[harmonic transition-state theory on RPBE//rev-vdW-DF2] reaction Ru(EtCp)(dmpd)* → Ru(dmpd)* + (EtCp)* on Ru(10-15) precovered with 5.9 CO per nm², 1.69 nm² cell, dmpd: 2,4-dimethylpentadienyl (remark: no saddle was found on the path; may be too fast, as any rise to the separated fragments isn't counted; the reactant is unbound in this method, so this means little): log10 of the forward rate constant in s⁻¹ at 200 °C = 13.0, log10 of the forward rate constant in s⁻¹ at 300 °C = 13.1, log10 of the forward rate constant in s⁻¹ at 400 °C = 13.1
[r2SCAN] amorphous In-Zn mixed oxide with a molar In-to-Zn ratio of 1:3, O atom (bonded to 2 In and 2 Zn at 2.03 to 2.28 Å), sample 6, generated by quenching, no defect introduced (remark: such values missed their lab check; a learned potential made the glass): electric quadrupole coupling constant C_Q of the O-17 nucleus = 2.33 MHz, quadrupolar asymmetry parameter ηQ = 0.45
[r2SCAN] amorphous In-Ga mixed oxide with a molar In-to-Ga ratio of 2:1, In atom (bonded to 6 O at 2.09 to 2.52 Å), sample 3, generated by quenching, no defect introduced (remark: such values missed their lab check, which had only other elements; a learned potential made the glass): ¹¹⁵In nuclear quadrupole coupling constant (C_Q) = 336 MHz, quadrupolar asymmetry parameter ηQ = 0.59
[HSE06 on r2SCAN geometries] amorphous In-Ga mixed oxide with a molar In-to-Ga ratio of 1:1, O atom (bonded to 2 In and 1 Ga; 3.89 Å from the defect) at two interstitial H from a split H2 (charge 0; as one H on metal and a hydroxyl; the metals nearest to either H are In at 1.8 Å, Ga at 2.3 Å, In at 2.7 Å, In at 2.7 Å and In at 2.8 Å) (remark: such values missed their lab check; a learned potential made the glass): electric quadrupole coupling constant C_Q of the O-17 nucleus = 4.70 MHz
[HSE06] O-site N with added H close to the a-SiO₂/a-InGaZnO₄ interface, within non-crystalline InGaZnO₄, 1.3 Å from interface no. 1 (remark: one site in one model; includes a wider rearrangement of the stack; the passivant doesn't stay bonded at the defect; an unsure charge correction; not checked against measurements): binding energy Eb referenced to an isolated H atom, positive for a bound state, with the defect charge unchanged at +3 = 3.53 eV
[DD-PBE0 on HSE06 geometries] alpha-quartz silica (space group P3₂21), K interstitial, charge 0, spin 1/2, about C1 symmetry, nucleus: Si with 4 O at 1.68 to 1.75 Å, with the most spin (remark: this charge is never the stable one; the isotropic part lacks core polarization): ²⁹Si isotropic hyperfine coupling constant = -1190 MHz, anisotropic ²⁹Si hyperfine constant b (A∥ = a + 2b) = -45.7 MHz
[rev-vdW-DF2] a 2-atom Ag cluster on monolayer MoSe2, lowest form found, unreacted with the surface (remark: the same calculation in r2SCAN+rVV10 missed its lab check): energy per atom to break the cluster up completely into isolated adatoms on the surface = 0.53 eV, E_(N−1) + E1 − EN (adsorbed clusters and isolated adatom) = 1.06 eV, formation energy per atom relative to the bulk metal = 1.54 eV, average binding energy per atom of the supported cluster, free-atom reference (positive = bound) = 1.23 eV
[r2SCAN ΔSCF on r2SCAN+rVV10 geometries] bare Ta(110), surface Ta atom (bonded to 10 Ta, and to Mo and 2 Cl of the adsorbate; level with the adsorbate-free surface's top heavy atom; one of 2 alike) beside intact adsorbed MoCl5, coverage 0.81 per nm² (remark: its lab check passed, but had no case like this; at best metastable, as a reacted form is lower): Ta 4f7/2 binding energy (referenced to the Fermi level, calibrated to one measured line) = 22.08 eV, Ta 4f7/2 binding energy shift relative to the substrate peak = 0.52 eV, initial-state contribution to the Ta 4f7/2 core-level shift relative to the substrate peak = 0.49 eV, screening component of the substrate-referenced tantalum 4f7/2 binding-energy shift = 0.03 eV
[optB88-vdW//rev-vdW-DF2] MoCl₄(ads) → MoCl₃(ads) + Cl(ads) on Mo(110) at a CO precoverage of 10.7 nm⁻², supercell area of 1.12 nm² (remark: the same calculation in rev-vdW-DF2 missed its lab check on clean surfaces' barriers; the saddle has no imaginary mode on a rigid slab): TS energy vs. gas-phase reactant = -0.49 eV
[RPBE//rev-vdW-DF2] the reaction SiH2I2* → SiHI2* + H* on Ni/Si-terminated NiSi(111) precovered with 0.6 iPr-dad per nm², 1.54 nm² cell, iPr-dad: 1,4-diisopropyl-1,4-diazabutadiene (remark: a lower path, on which other bonds change too, may exist; further bonds break past the saddle): reverse activation energy relative to the separately adsorbed products = 1.67 eV, TS energy vs. gas-phase reactant = 0.67 eV
[PBEsol] Ca segregant at the coincidence interface between Cu(111) and β-Si₃N₄(0001), areal solute density 1/0.50 nm⁻², commensurate 9:1 surface cells, θ = 0°, ε(Si₃N₄) = -0.3%, -0.3% (remark: the same calculation in r2SCAN missed its lab check; an idealized interface, with no sites tried inside the Si3N4; the conductor would break within itself first; the fracture surfaces are metastable; includes a transfer of charge that parted faces wouldn't have): effect of solute on work of separation, per solute atom, Rice-Wang (positive = cohesion-enhancing, negative = embrittling), Si₃N₄-side fracture surface carrying the solute = -2.19 eV
[DD-r2SCAN] 4H-silicon carbide, Mg-on-Si substitution next to a Sc-on-Si substitution, charge-state-specific ground-state geometry (remark: the spin is unsure; not checked against measurements): lowest principal elastic dipole moment at charge 0 (positive sign: defect expands the lattice) = 21.2 eV, median of the three elastic dipole tensor eigenvalues for the defect with charge 0 (positive when the crystal tends to expand) = 26.2 eV, largest eigenvalue of the defect force-dipole tensor at charge 0 (positive when the defect expands the lattice) = 26.9 eV
[rev-vdW-DF2] CH₂CHNCH₂ adspecies on the Al termination of Ni₂Al₃(10-11): ΔZPE of adsorption = 0.06 eV, Bader charge on the adsorbate (net) = -1.59 e, work function shift on adsorption at 1 adsorbate per 1.21 nm² = -0.17 eV, highest-frequency harmonic mode of the adsorbate = 3054 1/cm
[HSE06] orthorhombic yttrium fluoride, C interstitial (remark: the guest may have taken a host atom's site; this charge state isn't settled): r_min(C–Y), charge state q = -3 = 2.25 Å
[HISS] bixbyite indium oxide (space group Ia-3), C-on-O substitution, μ_tot(q = +6) = 0 μB, μ_tot(q = +5) = 1 μB (remark: it has rearranged away from the named sites; one charge is never the lowest (negative U); an unsure charge correction; the host also self-traps holes; such barriers missed their lab check, and real ones can be far lower): classical barrier to hole trapping by the defect in charge state +5, from configuration-coordinate curves = 0.37 eV
[harmonic transition-state theory on optB88-vdW//rev-vdW-DF2] elementary step SiH₃CH₃* → CH₃* + SiH₃* over the Si termination of NiSi₂(111) in the presence of preadsorbed chlorine (9.5 atoms/nm²), supercell area of 1.15 nm² (remark: the same calculation in rev-vdW-DF2 missed its lab check on clean surfaces' barriers; the barrier may be too high, as the path starts above the reactants' lowest state; the surface itself rearranges; the layer rearranges into a higher form than its reference, and a lower one may exist): log10 of the reactive sticking coefficient at 300 °C, neglecting site blocking by the layer = -27.9
[ωB97M-V/SMD//B3LYP-D4] third transition state in the aqueous cleavage of the Ge-Ge bond of Ge(GeH3)(OH)F-GeH3 (a cluster model of germanium) by water, 3 further explicit waters, in pure water, associative path; at this point: H transfer: intrinsic atomic orbital (IAO) charge on the Ge center = 1.39 e, IAO atomic charge on the departing Ge atom = -0.16 e
[r2SCAN] H diffusion along the coincidence interface of Mo(110) with Ta-terminated WC-type TaN(0001), 15:14 heterointerface supercell, azimuthal angle 0.4°, misfit strain of 1.4% and -0.7% accommodated in TaN (remark: this method missed its lab check; an idealized interface): relative energy of substitutional H, referenced to the most stable H state there = 2.54 eV, relative stability of the H interstitial (energy above the lowest-energy H state there) = 0.00 eV
[r2SCAN+rVV10] amorphous La2Hf2O7, reaction La-O + NH3 → La-NH2 + H-O of one molecule with one La-O bond, at one 2.57 Å bond picked as typical, with the attacked La bonded to 6 O, and the leaving O to 4 La at angles of 97°, 98° and 146° to the bond, before the molecule comes (remark: a learned potential made the glass): Bader effective charge of the La being attacked = 2.16 e, net Bader charge on the departing O = -1.38 e
[r2SCAN+rVV10 on rescaled r2SCAN geometries] platinum dialuminide (space group Fm-3m), F interstitial, p(HF) = p(H₂) = 1 bar, assuming no compound formation (remark: not checked against measurements; the lowest interstitial has a host atom off its site, which may take a high barrier to reach; in the undisturbed crystal it would dissolve less, bind to vacancies more strongly and perhaps move faster): log₁₀ ceq (dissolved F atoms per host atom, T = 100 °C) = -7.5, log₁₀ ceq (dissolved F atoms per host atom, T = 400 °C) = -5.7, log₁₀ ceq (dissolved F atoms per host atom, T = 800 °C) = -4.7
[r2SCAN] amorphous In-Ga mixed oxide with a molar In-to-Ga ratio of 1:2, In atom (neighbours O at 2.10, 2.10, 2.20, 2.21, 2.26 and 2.34 Å; nearest metal Ga at 3.08 Å; 4.64 Å from the defect) at an O vacancy holding one H (charge 0; as H on metal; the missing O was bonded to 1 In and 2 Ga; nearest metals Ga at 1.7 Å, In at 2.1 Å, Ga at 2.4 Å, In at 3.0 Å and Ga at 3.6 Å) (remark: a learned potential made the glass; it may ionize in a larger cell; this form is never the stable one in HSE06): site-projected s spin magnetisation (PAW sphere) = 0.003 electrons, p-orbital spin population in the atom's PAW sphere = 0.002 electrons, d-orbital spin population in the atom's PAW sphere = 0.001 electrons
[HSE06] alpha-quartz GeO2 (space group P3121), S on O's site, charge +1, spin 1/2, about C1 symmetry, nucleus: O with 2 Ge at 1.72 to 1.77 Å, 3.09 Å from the atom with the most spin (remark: a lower, rearranged state exists): ¹⁷O hyperfine coupling (Axx + Ayy + Azz)/3 = 0.67 MHz, ¹⁷O dipolar hyperfine coupling T (A∥ = a_iso + 2T) = -2.58 MHz, e²qQ/h for ¹⁷O = -7.96 MHz, electric field gradient asymmetry parameter = 0.51, atomic spin population (Voronoi partitioning) = 0.013 electrons, p-orbital spin population in the atom's PAW sphere = 0.011 electrons
[LDA on r2SCAN+rVV10 geometries] substrate-free HfO₂ film 6 cation layers thick, cut parallel to the (-111) plane of the monoclinic P21/c crystal, with 2 H2O taken up on each face, doped with 2 N for O and 1 O vacancy per 44 Å² cell, dopants in the outermost cation layer (remark: not checked against measurements): N dopant formation energy with NH₃ as the source and H₂O as the sink = 1.271 eV per N
[ωB97X-D3(BJ)] pre-reactive complex for gas-phase ligand exchange between SnHCl and AlH₃ to form SnH₂ and AlH₂Cl, 2S+1 = 1: r(Sn–Cl) of the scissile bond = 2.36 Å, Sn–Cl Mayer BO (bond cleaved in the reaction) = 0.96, r(Al–H) of the scissile bond = 1.74 Å, Al–H Mayer BO (bond cleaved in the reaction) = 0.50, distance between the Sn and H atoms that become bonded in the reaction = 1.98 Å, MBO(Sn–H) for the bond formed during the reaction = 0.44
[r2SCAN+rVV10] clean InP(110), reaction GaCl3(g) → GaCl2* + Cl* (dissociative adsorption; GaCl2 goes to the P atom and Cl to the In atom) at two bonded surface atoms (bare In and bare P), 1.47 nm² cell (remark: this method missed its lab check on barriers): activation energy with respect to the adsorbed reactant = 0.89 eV, apparent activation energy (TS relative to the separated reactants) = -1.65 eV, reverse reaction barrier = 0.26 eV
[ωB97M-V/SMD//B3LYP-D4 with 12 explicit outer waters] [Co(C₁₀H₁₃N₂O₈)(H₂O)]⁻(aq), octahedral, quartet, ligand bound by 2 amine N and 3 carboxyl O, protonated at carboxyl O; ligand, in any protonation state: ethylenediaminetetraacetate: sum of IAO charges on the outer-shell water molecules = -0.39 e
[r2SCAN ΔSCF] hexagonal lanthanum oxide, F-on-O substitution next to a Zr-on-La substitution, charge 0, on the O site with 6 La at 2.73 Å, atom: Zr with 5 O at 2.06 to 2.25 Å, part of the defect (remark: such values missed their lab check, which had only other elements): Zr 3d core-level shift with respect to Zr_La in the +1 charge state = -1.77 eV, Zr 3d BE shift due to initial-state effects, relative to the Zr-on-La defect at q = +1 = -0.95 eV, core-hole screening contribution to the Zr 3d binding-energy shift with respect to substitutional Zr_La with charge +1 = -0.82 eV
[harmonic transition-state theory on r2SCAN+rVV10//rev-vdW-DF2] the reaction CO* → C* + O* on Al/Co-terminated CoAl(110) precovered with 6.6 CO per nm², 0.91 nm² cell (remark: the same calculation in rev-vdW-DF2 missed its lab check on clean surfaces' barriers; the layer rearranges into a higher form than its reference, and a lower one may exist; the energy of spin polarization is rev-vdW-DF2's; the slab's lower magnetic state isn't used): log10 of the reverse rate constant in s⁻¹ at 300 °C, per site at unit coverages = -4.5
[r2SCAN+rVV10] Cl substituting for Si at the coincidence interface of tetragonal MoSi₂(110) with bilayer graphene, one solute per 0.71 nm² of interface, 4:13 surface-cell match, rotation angle 13.9°, graphene under 2.1% and 1.8% in-plane strain (remark: not checked against measurements; an idealized interface, with no sites tried inside the graphene; the solute relaxes over 1 Å off that site): solute binding energy at the most stable site relative to a substitutional site in bulk MoSi₂, negative if bound = -3.85 eV
[rev-vdW-DF2] bare WC(0001), ending in W, ordered monolayer of the amine C12H27N (R-NH2 → RNH2*, R = dodecyl), 2-molecule cell, 5.47 molecules/nm² (remark: this kind of calculation missed its lab check; such changes were mostly too negative): WF shift vs. uncoated substrate = -3.05 eV
[r2SCAN + T-matrix and Boltzmann transport] indium gallium zinc oxide (space group R3m), Ta-on-Zn substitution, ordered model, q = +3, n_def = 1×10²⁰ cm⁻³, T = 300 K, BTE-RTA without phonon-carrier scattering (remark: this method missed its lab check on dopants that give free carriers; the defect's scattering is probably a little low; the real, disordered material conducts heat much less well): mean free path below which phonons carry 50% of the heat = 250 nm
[r2SCAN+rVV10//rev-vdW-DF2] elementary step Pt(CH₃)₂(CO)₂* + H* → Pt(CH₃)(CO)₂* + CH₄* on Pt(111) (remark: this method puts whole depositions too far uphill; a ligand is bound by another atom than usual): ΔE_rxn (species adsorbed separately) = -0.14 eV